- Ba<sub>2</sub>CdAsBi (Cmc2<sub>1</sub>, #36): r2SCAN+D3(BJ)-ATM+SOC (remark: doubtful: it includes the strain energy of another functional's geometry) ΔH<sub>f</sub> -1.05 eV per atom
- Pd<sub>13</sub>Ni<sub>2</sub> (P-1, #2): MACE-MPA-0 (machine-learned potential) ΔH<sub>f</sub> 0.02 eV per atom
- K2InGaS4 (Pc): MACE-MPA-0 (machine-learned potential) ΔH<sub>f</sub> -0.97 eV per atom
- HfZr<sub>3</sub>Re<sub>8</sub> (P3m1, #156): vdW-DF-C09 (remark: doubtful: it includes the strain energy of another functional's geometry) ΔH<sub>f</sub> -0.35 eV per atom
- InPbClI<sub>2</sub> (Cmcm, #63): DFT (PBEsol) (remark: doubtful: it includes the strain energy of another functional's geometry) ΔH<sub>f</sub> -0.82 eV per atom
- Ti<sub>4</sub>C<sub>3</sub>As (P6<sub>3</sub>/mmc, #194): DFT (PBEsol) ΔH<sub>f</sub> -0.96 eV per atom
- Li<sub>4</sub>CuNCl<sub>2</sub> (Immm, #71): SCAN (remark: doubtful: it includes the strain energy of another functional's geometry) ΔH<sub>f</sub> -1.22 eV per atom
- Sc<sub>4</sub>FeAl<sub>3</sub> (P4/mmm, #123): DFT (PBEsol) ΔH<sub>f</sub> -0.41 eV per atom
- In<sub>4</sub>B<sub>4</sub>P<sub>2</sub>SbAs<sub>5</sub> (I-42m, #121): HSE06 hybrid DFT (remark: doubtful: it includes the strain energy of another functional's geometry) ΔH<sub>f</sub> 0.08 eV per atom
- Ti3TaC3 (Cmcm): r2SCAN+SOC (remark: doubtful: it includes the strain energy of another functional's geometry) ΔH<sub>f</sub> -0.91 eV per atom
- FrCsAu6Se4 (C2/m): SCAN (remark: doubtful: it includes the strain energy of another functional's geometry) ΔH<sub>f</sub> -0.54 eV per atom
- ZrTi<sub>2</sub>C<sub>3</sub> (I4/mmm, #139): DFT (PBEsol) ΔH<sub>f</sub> -0.85 eV per atom
- Mg<sub>2</sub>Cd<sub>2</sub>SeTe<sub>3</sub> (Pm, #6): vdW-DF3-opt2 ΔH<sub>f</sub> -0.68 eV per atom
- Pb<sub>5</sub>SSe<sub>4</sub> (I4/m, #87): HSE06 hybrid DFT (remark: doubtful: it includes the strain energy of another functional's geometry) ΔH<sub>f</sub> -0.60 eV per atom
- TiVSn (I4/mmm): PET-MAD-S 1.6 (machine-learned potential) ΔH<sub>f</sub> -0.23 eV per atom
- SrCuGe (P63/mmc): DFT (PBEsol) ΔH<sub>f</sub> -0.42 eV per atom